First-principles data

| Compound | System | Method | ⟨d(C–N)⟩ over 3 N neighbors of the defect C [Å] | ⟨d(O–Si)⟩ over 2 Si neighbors of the defect O [Å] |
|---|---|---|---|---|
| beta-trisilicon tetranitride | C_Si-O_N associate, charge -1, C1 symmetry | RPBE at r²SCAN's lattice | 1.512 | 1.644 |